Calculated properties

Within SG4, NaCa<sub>4</sub>B<sub>3</sub>N<sub>6</sub> (#229) is found to have a hole eff. mass (directional harmonic avg.) of 0.772 mₑ, a Hill shear modulus of 48.78 GPa, an aggregate Young's modulus Y (VRH) of 123.6 GPa, a C<sub>11</sub> of 203.1 GPa and a C<sub>12</sub> of 31.16 GPa. Nb<sub>5</sub>VIn<sub>2</sub> (#139) was studied in r2SCAN, where its lowest ω<sub>opt</sub>(Γ) (< 0 if imaginary) equals 84.64 1/cm.